Calculated properties

Calculations on hexagonal Lu5Si3 (No. 193) (geometry optimized at the r²SCAN level) with HSE06 + Boltzmann transport with a constant mean free path (remark: the same calculation in r2SCAN missed its lab check) yield an apparent carrier density 1/(e·abs(⟨RH⟩)) at 295 K of 0.498 ×10²² cm⁻³ and a μ_Hall/ℓ (T = 295 K, MFP ℓ in nm) of 3.46 cm2/V·s. Calculations on WNiP2 (P63/mmc) (r2SCAN structure) with LAK + Boltzmann transport with a constant mean free path (remark: the same calculation in r2SCAN missed its lab check) yield an apparent carrier density 1/(e·abs(⟨RH⟩)) at 295 K of 1.79 ×10²² cm⁻³ and a μ_Hall/ℓ (T = 295 K, MFP ℓ in nm) of 1.51 cm2/V·s.